PBE predicts that NaCl (P63/mmc) has a calculated Eg of 4.7 eV. In experiments on NaCl (rock-salt, Fm-3m), the band gap is 8.5 eV (approximate).